Simulation summary

formula & functional & remark & thermochemical threshold at 0 K [eV] \\
\hline
gas-phase dissociative electron attachment e⁻ + Zr(NMe2)2 → Zr(NMe2)⁻ + NMe2 & ωB97M-V//ωB97X-D3(BJ) & not checked against measurements; a ground state's spin is unsure; spin-contaminated & 3.33 \\
electron-induced heterolysis Y(SH)$_{2}$ → Y(SH)⁺ + SH⁻ in the gas phase & CCSD(T)//ωB97X-D3(BJ) & not checked against measurements & 7.72 \\